Calculated properties

Formula	Symmetry	System	Functional	Remark	Result
wz-AlN:Be,Ti with 4.17% Be and 4.17% Ti as percentages of all cation sites	-	fully relaxed, one Al44Be2Ti2N48 SQS, lowest unconstrained polarization switching pathway found for 48 f.u.	HSE06 on r2SCAN+rVV10 geometries	not checked against measurements	switching barrier Eb 80.8 meV per formula unit
reaction Al(N(CH3)2)2(acac)* → Al(N(CH3)2)2* + acac* on Al-terminated NiAl(100)	-	acac: acetylacetonate	rev-vdW-DF2	this method missed its lab check; DFT didn't follow the whole path	forward activation barrier from the adsorbed reactant 1.13 eV; transition-state energy referenced to the vapor-phase reactant -2.98 eV
β-Si3N4(0001) with 6.0 NH2 and 6.0 NH per nm²	-	reaction N-H* + B(OMe)3 → N-B(OMe)2* + MeOH (first ligand exchange), 1.50 nm² cell	HSE06-D3(BJ)//r2SCAN+rVV10 with a ωB97M-V cluster correction	r2SCAN+rVV10 missed its lab check on barriers	activation energy from the adsorbed state 1.28 eV; transition-state energy relative to the separated reactants 0.73 eV; reverse barrier height measured from the adsorbed product state 0.98 eV; overall energy barrier including desorption (largest rise from any state to a subsequent one) 1.28 eV
gaseous SiH(NSi2H6)	-	name: (disilylamido)hydridosilicon	binary-encounter-Bethe (BEB) theory on G0W0 levels//ωB97X-D3(BJ)	not checked against measurements	kiz (Maxwellian, Te = 2 eV) 5.3e-16 m³/s; kiz (Maxwellian, Te = 3 eV) 4e-15 m³/s; kiz (Maxwellian, Te = 5 eV) 2.4e-14 m³/s; kiz (Maxwellian, Te = 10 eV) 1.2e-13 m³/s
carborundum (SiC)	P63mc	Cl substituting for C at an a-type threading edge dislocation (TED), 4H, Burgers vector b = 1/3⟨11-20⟩, dislocation line ∥ [0001], (1-100) glide plane, most stable core found, one defect every 10.1 Å along the dislocation	HSE06 on r2SCAN geometries	not checked against measurements	thermodynamically stable defect charge state at the core, midgap Fermi level 1 e; thermodynamically stable defect charge state in bulk, midgap Fermi level 3 e; core-site defect level (+2/+1) above bulk Ev 1.01 eV; +3/+2 charge-state transition energy in the bulk crystal, away from the dislocation, referenced to the bulk valence band edge 1.83 eV; +2/+1 charge-state transition energy in the bulk crystal, away from the dislocation, referenced to the bulk valence band edge 2.27 eV; +1/0 charge-state transition energy in the bulk crystal, away from the dislocation, referenced to the bulk valence band edge 2.54 eV
parallel two-layer GaSe with the top layer sliding from BccB to CaaC over an AbbA bottom layer	-	P = 4 GPa along the layer normal, ABC notation starting at the bottom, uppercase for anion sites	optB86b-vdW	the same calculation in r2SCAN+rVV10 missed its lab check; sensitive to the choice of valence shells	FK-model width of a shear domain boundary 2.28 nm
clean anatase TiO2(001)	-	etch step COF2(g) → COF (on 1 O and 1 Ti) + F (on 1 Ti) (COF2 breaking its C-F bond), cell area 1.28 nm²	ωB97M-V//r2SCAN+rVV10	not checked against measurements; the surface is metastable, as it has a lower form	ΔE from the separated reactants to the product -2.98 eV
amorphous HfO2 on monolayer MoS2	-	O atom (bonded to 2 Hf at 1.97 to 1.98 Å with an angle of 102°; 0.0 Å from the defect's centre; 1.2 Å into the amorphous HfO2 from the interface) at an O dangling bond (backed by two Hf) (charge -1; 1.2 Å into the amorphous HfO2 from the interface) in a stack	PBEsol ΔSCF on HSE06+D3(BJ) geometries	atoms' shifts narrowly missed their lab check; one small model of the interface	O 1s chemical shift relative to the same atom in the absence of the defect -2.42 eV; initial-state O 1s binding energy shift relative to the same atom in the defect-free structure -1.63 eV; final-state relaxation contribution to the O 1s BE shift vs. the same atom with no defect -0.79 eV
bond-breaking step that turns adsorbed NH2 into adsorbed NH plus hydrogen adatom on Al/Ru-terminated RuAl(110)	-	-	rev-vdW-DF2	-	dTS(N-H), breaking bond 1.37 Å; imaginary frequency of the transition state (magnitude, rigid slab) 1091 1/cm; total net Bader charge of the adsorbed species in the TS geometry -0.83 e; ZPVE correction to the forward barrier height -0.18 eV
surface-fluorinated monoclinic HfO2(001) bearing 7.6 bridging fluorine atoms per square nanometer	-	surface Hf atom (bonded to 4 O and 2 F, and to Cl of the adsorbate; 1.0 Å below the adsorbate-free surface's top heavy atom; Hf-O 2.02 to 2.24 Å, Hf-F 2.08 to 2.11 Å, Hf-adsorbate Cl 2.75 Å) beside intact adsorbed AlCl3, surface concentration Γ = 0.95 nm⁻²	r2SCAN ΔSCF on r2SCAN+rVV10 geometries	its lab check passed, but had no case like this; one of several forms of this termination; the surface is metastable, as it has a lower form; less sure for a transition metal in a compound	ΔBE(Hf 4f7/2) vs. the substrate peak 0.64 eV; Hf 4f7/2 initial-state shift vs. the substrate line 0.45 eV; final-state relaxation term in BE(Hf 4f7/2) − BE(substrate Hf 4f7/2) 0.19 eV
hydroxylated MgO(111), with 13.1 bridging OH per nm²	-	band of the rock of CH3 bonded to N (the highest in wavenumber of 3 such; 3 modes per cell) at the reacting site after the step O-H* + Hf(NMe2)4 → O-Hf(NMe2)3* + HNMe2, 0.9 nm² cell	r2SCAN+rVV10	the product may have lower forms	participation of the named motion in the band 73 %
zirconium(III) nitride (ZrN)	Fm-3m	randomly distributed F_N substitutional defects, 6% of N sites, equivalent to 2.9 per 100 total lattice sites	LDA on PBEsol geometries	-	DOS at EF 0.33 states/(eV atom)
excess argon atom in a-MoN	-	no ZPVE, mean of per-cell values	PBEsol on rescaled r2SCAN geometries	not checked against measurements; a saddle's energy may be too low, if the glass itself settled; leaves out a cell with no converged saddle; for H in metallic glasses such barriers are mostly above the measured ones; a learned potential made the glass	activation energy for permeation per atom, referenced to gaseous Ar 7.47 eV
the reaction Mo(NH2)(HI)I2* → Mo(NH2)I2* + HI* on Mo/N-terminated β-Mo2N(001)	-	-	RPBE//rev-vdW-DF2	this method puts whole depositions too far uphill; close to its periodic image, so may depend on the cell's size; the program warned about an electronic state	reaction energy at infinite separation of the adsorbed species -0.40 eV
reaction of the OH⁻ anion with In(OH)2(H2O)–OIn(OH)2(H2O) (model compound for In2O3) that cleaves the In–O linkage in water	-	3 additional explicit water molecules, 1 M etchant, hydrolysis	PBE0-D3(BJ)/SMD//B3LYP-D4	this method missed its lab check; the metal has fewer neighbors than in many solids, so may react far more easily than its film; the metal may hold too few waters; ωB97M-V's barriers on metals are below measured ones; forms with a further bridge, which can be much lower, were left out	overall free-energy barrier ΔG‡ (25 °C, largest climb from the reactants or any earlier minimum) 18.9 kJ/mol; log10(k_Eyring/s⁻¹) per bond at 25 °C with 1 mol/L etchant 9.5
wurtzite zinc monoxide	-	Na–Na complex (Na_Zn–Na_Zn), ground-state configuration in each charge state	DD-r2SCAN	the pair may not be bound; not checked against measurements	(-/2-) charge transition level above the VBM 1.58 eV; ∂(ε(-1/-2) − E_VBM)/∂P -11 meV/GPa; pressure coefficient of the (-1/-2) transition level relative to the conduction band, as depth below the CBM 26 meV/GPa
hydroxylated α-cristobalite SiO2(101) (single silanols, 4.9 OH/nm²)	-	reaction O-H* + B(NMe2)3 → O-B(NMe2)2* + HNMe2 (first ligand exchange), simulation cell of area 1.63 nm²	transition-state theory on rev-vdW-DF2//r2SCAN+rVV10	r2SCAN+rVV10 missed its lab check on barriers; a lower path may exist	log10 of the first-order rate constant in s⁻¹ for barrier crossing from the adsorbed state at 100 °C 5.1; log10 of the first-order rate constant in s⁻¹ for barrier crossing from the adsorbed state at 200 °C 6.6; log10 of the first-order rate constant in s⁻¹ for barrier crossing from the adsorbed state at 300 °C 7.6; log10 of the first-order rate constant in s⁻¹ for barrier crossing from the adsorbed state at 400 °C 8.3
amorphous oxide of In and Ga in the atomic ratio 1:5	-	Ga atom (bonded to 4 O; 2.74 Å from the defect) at an O vacancy (charge +2; the missing O was bonded to 2 Ga; nearest metals Ga at 2.7 Å, Ga at 2.7 Å, Ga at 2.9 Å, Ga at 2.9 Å and Ga at 3.4 Å)	HSE06 on r2SCAN geometries	such values missed their lab check; a learned potential made the glass; includes a lasting rearrangement of the glass; the sign means little, as η is near 1	⁷¹Ga C_Q -33.2 MHz
amorphous oxide of In and Ga in the atomic ratio 1:2	-	Ga atom (bonded to 4 O; 3.52 Å from the defect) at an O vacancy (charge +2; the missing O was bonded to 2 Ga; nearest metals Ga at 2.2 Å, Ga at 2.7 Å, Ga at 2.9 Å, In at 3.4 Å and In at 3.5 Å)	LAK on r2SCAN geometries	such values missed their lab check; a learned potential made the glass	⁷¹Ga C_Q -15.5 MHz
the reaction SiH3CH3* → CH3* + SiH3* on Si-terminated tetragonal MoSi2(112) precovered with 8.1 Cl per nm²	-	1.24 nm² cell	harmonic transition-state theory on RPBE//rev-vdW-DF2	the layer has a lower arrangement that the search missed; the surface itself rearranges; the layer rearranges into a higher form than its reference, and a lower one may exist; may include a further rebuilding of the surface	log10 of the reactive sticking coefficient at 300 °C, neglecting site blocking by the layer -37.5
baddeleyite (zirconium oxide)	-	N–Ta complex (N_O–Ta_Zr), charge -1, spin 1/2, on the O site with 4 Zr at a mean 2.21 Å, about C1 symmetry, nucleus: Zr with 6 O at 2.08 to 2.29 Å and 1 N at 2.12 Å, 3.93 Å from the atom with the most spin	DD-PBE0 on HSE06 geometries	hardly checked against measurements for such a metal; the isotropic part is numerically unsure by about 3 MHz; the isotropic part lacks core polarization	isotropic component of the ⁹¹Zr hyperfine tensor -2.30 MHz
diffusion of the pair of substitutional S and a vacancy on Ni sites along the coincidence interface of NiAl(110) with Si-terminated 3C-SiC(111)	-	commensurate 10:14 interface supercell, rotated 10.9°, SiC strained 1.4%/-0.6%	r2SCAN meta-GGA	this method missed its lab check; an idealized interface	migration barrier Em, [001] direction 3.52 eV; migration barrier Em, [1-10] direction 3.52 eV; lowest activation energy for migration along the boundary minus that in the bulk 0.64 eV; migration barrier in the easiest direction minus the bulk's, plus the segregation energy -2.06 eV
ScAl7N8	Cm	interstitial Au, an ordered alloy, in the growth that favours it most, with chemical potentials relative to the elements of 0 eV for Au	r2SCAN with HSE06 band edges	a lower state may be missing; an unsure finite-size correction; not checked against measurements	formation energy at the VBM for charge state +3 2.77 eV
α-Al2O3	R-3c	C on O's site, net spin 1 μB at charge -1 and 0 μB at charge -2, in a metastable form at charge -2	HSE06 hybrid DFT	-	(-/2-) charge transition level above the VBM 5.57 eV; (-/2-) charge transition level below the CBM 2.54 eV